First-principles data

compound & space group & method & net magnetic moment μ [Bohr magnetons per atom] \\
\hline
intermetallic LuTh$_{2}$Al$_{6}$ & P6/mmm, No. 191 & PBE & 0.00 \\
LuGeF7 & P21 & r2SCAN & 0.00 \\
NbMoN & P4/nmm & optB86b-vdW & 0.00 \\
hafnium bismuth sulfide (Hf$_{2}$BiS) & P$\bar{6}$m2, No. 187 & r2SCAN & 0.00 \\
sodium rhodium germanide (NaRh$_{2}$Ge) & Fm$\bar{3}$m, No. 225 & PBEsol & 0.00 \\
CaTh2As3 & Immm & r2SCAN & 0.00 \\
ordered Sr$_{0.25}$Ca$_{0.75}$Bi & Pm$\bar{3}$m, No. 221 & r2SCAN & 0.00 \\
cesium thallium fluoride (Cs$_{3}$TlF$_{6}$) & P2$_{1}$/c, No. 14 & r2SCAN & 0.00 \\